First-principles data

We ran rev-vdW-DF2 on the Rh(CHD)* → Rh(cyclo-CH₂CHCHCHCHCH)* + H* step on Rh(100) (chd: 1,3-cyclohexadiene) (remark: this method missed its lab check) and found that its barrier height from the adsorbed reactant to the transition state is 0.77 eV. We ran DFT-r2SCAN on a silicon dangling bond back-bonded to three silicon atoms near the interface of HfSiO₄ with Si(001) (0.5 Å into the Si from interface 2, the lower (001) face of Si against HfSiO4, total charge 0, reaction: Si• + HCl → Si-Cl + H) (remark: one path at one site in one model; a route with other bond changes is lower; the released atom ends up bonded, not free; not checked against measurements) and found that its energy barrier from the initial state to the transition state is 0.53 eV and its backward barrier is 1.86 eV. When one impact of a neutral 25 eV Ar atom on SiO₂(101) (α-cristobalite) with single silanols at 4.9 nm⁻² (incident along the normal, aimed at a point 0.1 Å from the highest Si atom, on a line that passes 0.87 Å from O at the top and 1.68 Å from H 0.1 Å above the top, slab at 0 K, at the moment of the greatest force on the projectile) is calculated with r²SCAN molecular dynamics (remark: the total energy wasn't well conserved; one trajectory, not a mean), the kinetic energy carried by the projectile is 15.46 eV. We ran PBEsol on r²SCAN+rVV10 geometries on a short-circuited metal-insulator-metal stack of hexagonal wurtzite GaN(0001) with RuO₂-terminated SrRuO₃(001) on both sides (8 cation layers, ideal cubic perovskite SrRuO₃ strained to fit the film, single domain) (remark: not checked against measurements; an electrode reconstructed; an interface reacted; a band edge may be pinned at the Fermi level) and found that its internal electric field along the film normal (positive along the polarization) is -6.0 MV/cm. When an ordered monolayer of the alcohol C10H5F17O (R-OH → RO* + H*, R = 1H,1H,2H,2H-perfluorodecyl, H* on a surface anion) on bare tetragonal SrTiO3(001), SrO-ended (2-molecule cell, 2.2 molecules/nm²) is calculated with r²SCAN+rVV10 on rev-vdW-DF2 geometries (remark: not checked against measurements), the energy change per molecule on reaction of the gas with the uncoated surface (negative if energy is released) is -2.45 eV. When VN (space group Fm-3m) (in tension along [110], other stresses relaxed) is calculated with RPBE (remark: in r2SCAN the structure is unstable, or nearly so, even before it's strained), the true tensile stress σ at ε = 30% is 46.4 GPa, the true tensile stress σ at ε = 32.5% is 47.3 GPa, the true tensile stress σ at ε = 35% is 47.6 GPa, the true tensile stress σ at ε = 37.5% is 47.7 GPa, the true tensile stress σ at ε = 40% is 47.5 GPa and the true tensile stress σ at ε = 42.5% is 47.1 GPa. We ran PBEsol on r²SCAN+rVV10 geometries on rocksalt CaO with 2 Ca replaced by Be in a supercell of 16 formula units (stress-free crystal modeled by one SQS with P1̄ symmetry, pseudocubic lattice constants a ≤ b ≤ c) (remark: not checked against measurements) and found that its average BEC of Be along a is 1.77 e, its average Born effective charge of Be along the b axis is 1.69 e, its average Born effective charge of Be along the c axis is 1.61 e, its average BEC of Ca along a is 2.32 e, its average Born effective charge of Ca along the b axis is 2.33 e and its average Born effective charge of Ca along the c axis is 2.34 e. We ran HSE06 on r²SCAN+rVV10 geometries on Hf₀.₅Zr₀.₅O₂ (polar orthorhombic Pca2₁) doped with Ca on 6.25% of the cation sublattice and charge-balanced by vacancies on 3.12% of O sites ((111) film with ε_xx = ε_yy = +2% in the film plane, one Hf₁₅Zr₁₅Ca₂O₆₂ SQS supercell, homogeneous reversal via space group Pbcm, O atoms traversing the cation planes) (remark: not checked against measurements) and found that its barrier height for polarization switching is 170.5 meV per formula unit. We ran RPBE//rev-vdW-DF2 on AlHCl2 adsorbed on Al/Ru-terminated RuAl(110) (remark: the same calculation in rev-vdW-DF2 missed its lab check; some starts fell apart, so it may be short-lived) and found that its chemisorption or physisorption energy (negative if bound) is -2.13 eV and its formation energy (reference species: Al(s), HCl(g), H₂(g)) is -3.76 eV. When the scandium-scandium pair (Sc_{Si}–Sc_{Si}) in 4H-SiC (space group P6₃mc) (Si_k–Si_k site pair, M(q = -1) = 1 μ_B, M(q = -2) = 0 μ_B) is calculated with HISS (remark: the pair isn't bound at some charges; such values missed their lab check), the vertical emission energy for radiative capture of an electron by the defect in charge state -1 is 2.02 eV, the vertical electron photoionization energy of the defect in charge state -2 is 2.87 eV, the vertical photoluminescence energy for hole capture at charge -2 is 0.81 eV and the vertical photoionisation energy for hole release from charge state -1 is 1.66 eV. When Ge migration by the interstitial mechanism in NbN (space group P-6m2) is calculated with DFT-r2SCAN, the QTAIM (Bader) net atomic charge of Ge at the saddle point is -0.05 e, the magnetic moment of Ge at the transition state is 0 μB, the defect relaxation volume in the saddle-point configuration is 21.3 Å³, the closest Ge-N contact in the saddle-point configuration is 1.74 Å and the closest Ge-Nb contact in the saddle-point configuration is 2.24 Å. When the band of the bend of OH bonded to two Hf (the 4th highest in wavenumber of 6 such; 2 modes per cell) on amorphous HfO₂ surface carrying 6.7 × 10¹⁴ OH/cm² (A_cell = 1.2 nm²) is calculated with r²SCAN+rVV10 (remark: not checked against measurements; one small patch, and a learned potential made the glass), the per-cell infrared absorption intensity for light polarized normal to the surface is 45 km/mol. We ran DFT-HSE06 on the magnesium-yttrium pair (Mg_{Zr}–Y_{Zr}) in monoclinic ZrO₂ (charge 0, spin 1/2, about C1 symmetry, nucleus: O with 3 Zr at 2.07 to 2.14 Å, 2.6 Å from the atom with the most spin) and found that its isotropic ¹⁷O hyperfine constant A_iso is -6.60 MHz, its uniaxial hyperfine constant b of the oxygen-17 nucleus (A∥ = a + 2b) is -6.44 MHz, its quadrupolar coupling constant χ of oxygen-17 is -0.93 MHz, its nuclear quadrupole coupling asymmetry η is 0.59, its spin-up minus spin-down electron count in the atom's Voronoi cell is 0.035 electrons and its s-orbital spin population in the atom's PAW sphere is 0.001 electrons. We ran optB88-vdW//rev-vdW-DF2 on the decomposition of adsorbed BH₂N(C(CH₃)(NCH₃))(CH₃) to adsorbed BHN(C(CH₃)(NCH₃))(CH₃) and adsorbed H over Co(0001) (remark: the same calculation in rev-vdW-DF2 missed its lab check; a lower, chelated state may have been missed) and found that its barrier height from the adsorbed reactant to the transition state is 0.38 eV. We ran DFT-r2SCAN on an In atom (neighbours O at 2.13, 2.15, 2.22, 2.36 and 2.64 Å; H at 1.70 Å; nearest metal Zn at 2.87 Å; 1.7 Å from the defect) at interstitial H (charge -1; as H on metal; nearest metals In at 1.7 Å, Ga at 2.5 Å, Ga at 3.1 Å, Ga at 3.1 Å and In at 3.2 Å) in amorphous In-Ga-Zn oxide (In:Ga:Zn = 1:2:1) (remark: such values missed their lab check, which had only other elements; a learned potential made the glass; usually not the lowest form at this charge) and found that its C_Q(¹¹⁵In) is -480 MHz and its asymmetry parameter of the nuclear quadrupole interaction is 0.56. When La on Hf's site next to N on O's site in HfZrO4 (space group Pc) (polar orthorhombic phase, Hf and Zr in alternate (001) planes, charge 0, on the O site with 2 Hf at 2.12 to 2.24 Å and 2 Zr at 2.15 to 2.26 Å) is calculated with DFT-r2SCAN, the Bader atomic charge at a single Zr site (distance to defect centre: 5.1 Å) is 2.67 e and the Bader atomic charge at a single O site (distance to defect centre: 5.4 Å) is -1.33 e. We ran B3LYP-D4/C-PCM with no outer waters on aqueous [Pb(C2H7O7P2)(H2O)4]⁺ (distorted pentagonal pyramidal, singlet, ligand bound by 2 phosphoryl O, protonated at alcohol O and phosphoryl O ×3; ligand, in any protonation state: 1-hydroxyethane-1,1-diphosphonate) and found that its distance from the most positive H to its bonded O atom is 0.974 Å, its zero-point energy correction is 563.5 kJ mol⁻¹ and its coordination number of Pb is 6. When O_i in a-In-Ga-O (In:Ga = 1:1) (site hosting a peroxo group at defect charge 0, one O having Ga and In neighbors at 2.00 and 2.16 Å respectively, its partner three In at 2.22, 2.34 and 2.53 Å) is calculated with DD-PBE0 (remark: a learned potential made the glass; not checked against measurements, and a related check on crystals missed; a single hole may be bound too weakly; one site in one model; includes a lasting rearrangement of the glass), the U_eff is -1.26 eV. When an extra Zn atom in amorphous Zr2Al2O7 (charge +2, Fermi level at mid-gap, mean over cells' lowest sites) is calculated with DFT-r2SCAN (remark: not checked against measurements; a learned potential made the glass), the solution energy referenced to bulk Zn is -0.13 eV and the solution energy relative to a free zinc atom is -1.61 eV. When a surface Mg atom (bonded to 5 O, and to N of the adsorbate; 0.1 Å above the adsorbate-free surface's top heavy atom; one of 2 alike) beside intact adsorbed SiMe2(NMe2)2 on pristine MgO (100) facet (adsorbed at an areal density of 0.71/nm²) is calculated with PBEsol ΔSCF on r²SCAN+rVV10 geometries (remark: its lab check passed, but had no case like this), the Mg 2p3/2 BE shift from the substrate signal is 0.48 eV. We ran RPBE on Cu/Zr(0001) (single adatom, B step, triangular microfacet) (remark: the same calculation in r2SCAN+rVV10 missed its lab check on metal adatoms; the program warned about an electronic state; the slab's magnetism may be an artefact) and found that its ΔE_ads at the bottom of the step, from the free atom (negative for exothermic adsorption) is -3.432 eV. When the reaction Zr(N(CH3)2)3(Cp)* + H* → Zr(N(CH3)2)2(Cp)* + HN(CH3)2* on Al-terminated D023-ZrAl3(110) is calculated with harmonic transition-state theory on RPBE//rev-vdW-DF2 (remark: the saddle is only one stage's, and another may be higher; DFT didn't follow the whole path), the log10(k_f/s⁻¹) at 200 °C, per site at unit coverages is -0.9, the log10(k_f/s⁻¹) at 300 °C, per site at unit coverages is 1.6, the log10(k_f/s⁻¹) at 400 °C, per site at unit coverages is 3.3 and the log10(k_rev/s⁻¹) at 300 °C, per site at unit coverages is -9.4. We ran r²SCAN+rVV10 on a bilayer of MoSiGeN4 (N-Si-N-Mo-N-Ge-N from the bottom) on MoSiGeN4 (N-Ge-N-Mo-N-Si-N from the bottom) sliding from AbBcBbA BcCaCcB to AbBcBbA CaAbAaC stacking (stacking sequence read from the bottom up, capital letters denote anions) (remark: not checked against measurements) and found that its shear domain-wall energy per unit length in the FK model is 1.642 eV/nm, its E_DW (tensile wall, FK model) is 2.777 eV/nm and its tensile DW width (FK model) is 11.12 nm. We ran LC-ωPBE-D3(BJ)/SMD//B3LYP-D4 on the aqueous cleavage of the Si-O bond of Si(OSiH3)3-OH (a cluster model of SiO2) by water (helped by NH3) (3 further explicit waters, etchant at 1 mol/L, associative path) (remark: this method missed its lab check; the change with temperature is unreliable) and found that its common logarithm of the transition-state theory (TST) rate per bond per second in 1 molar etchant at 80 °C is 1.7. When antipolar Pbca-Hf₀.₅Zr₀.₅O₂ with 3.12% of the host cations replaced by gallium and 3.12% by phosphorus (cell and ions relaxed to zero stress, single Hf₁₅Zr₁₅GaPO₆₄ SQS cell) is calculated with r²SCAN+rVV10, the effective coordination number (ECN) of Ga is 5.6, the mean bond length at Ga sites is 2.026 Å, the effective coordination number (ECN) of Hf is 6.7, the mean bond length at Hf sites is 2.129 Å, the effective coordination number (ECN) of Zr is 6.7 and the mean bond length at Zr sites is 2.142 Å. When N at a vacancy of Au near Au on Al's site in AuAl₂ (space group Fm3̄m) is calculated with DFT-r2SCAN, the Ω_rel (supercell size: 192 sites) is -8.6 Å³, the minimum interatomic distance between the defect atom and Al is 1.87 Å and the net atomic charge of the N defect atom from Bader analysis is -2.48 e. When an ordered monolayer of the phosphonic acid C11H25O4P (R-PO(OH)2 → RPO3H* + H*, R = 11-hydroxyundecyl, H* on a surface anion) on uncovered (110) surface of SnO₂ with the rutile structure (2-molecule cell, 3.11 molecules/nm²) is calculated with r²SCAN+rVV10 on rev-vdW-DF2 geometries (remark: this kind of calculation missed its lab check; sensitive to the slab's thickness; such changes were mostly too negative; a proton has passed between the heads, so the equation gives their average form), the WF shift vs. uncoated substrate (flat-band vacuum-level step) is -1.42 eV. We ran PBEsol on rescaled r²SCAN geometries on a free-standing [110] NW (diameter 1.14 nm) of TiAl (space group P4/mmm) (Al₉Ti₉ repeat unit of 18 atoms, indices of the 4-atom cell) and found that its largest atomic moment, m_max is 1.05 μB, its minimum local magnetic moment (negative if antiparallel to the largest) is -0.47 μB and its Σμ_i over all atoms in the 18-atom cell is 2.47 μB. When O-site C with added H close to the a-Al₂O₃/a-In₃GaZn₂O₈ interface (2.3 Å into the a-In₃GaZn₂O₈ from interface 1) is calculated with DFT-HSE06 (remark: one site in one model; includes a wider rearrangement of the stack; an unsure charge correction; the passivant doesn't stay bonded at the defect; its depth differs with its charge; not checked against measurements), the passivation energy with respect to molecular H₂ for E_F at midgap of amorphous In₃GaZn₂O₈ (exothermic < 0) is -1.72 eV. When the mean spectrum of 8 random O atoms in amorphous In-Ga mixed oxide with a molar In-to-Ga ratio of 1:5 (undefected host, quenched structure no. 6, broadening width 1 eV, energies corrected to reproduce the experimental peak in ZnO) is calculated with LAK with a full core hole on r²SCAN geometries (remark: not checked against measurements; a learned potential made the glass), the O K-edge peak absorption cross section (single peak) is 1.10 Mb. We ran r²SCAN+rVV10//rev-vdW-DF2 on the reaction MoH2(EtCp)2* → MoH2(cyclo[C(CHCH3)CHCHCHCH])(EtCp)* + H* on Mo(110) precovered with 9.1 H per nm² (lateral cell area: 1.75 nm²) (remark: the same calculation in rev-vdW-DF2 missed its lab check on clean surfaces' barriers; an adsorbate's ring lies on the surface, and has nearly left its metal) and found that its barrier height from the adsorbed reactant to the transition state is 0.65 eV. When the surface reaction Al(CH₃)₃(a) → Al(CH₃)₂(a) + CH₃(a) on Al-terminated Al₃Ti(110) with I preadsorbed at 6.4 atoms nm⁻² (lateral cell area: 1.4 nm²) is calculated with harmonic transition-state theory on optB88-vdW//rev-vdW-DF2 (remark: the same calculation in rev-vdW-DF2 missed its lab check on clean surfaces' barriers; the layer has a lower arrangement that the search missed; the layer rearranges into a higher form than its reference, and a lower one may exist), the log10(k_f/s⁻¹) at 200 °C is -0.3, the log10(k_f/s⁻¹) at 300 °C is 1.7, the log10(k_f/s⁻¹) at 400 °C is 3.0 and the log₁₀ of the reaction probability per gas-surface collision at 300 °C, without blocking by the layer is -10.0.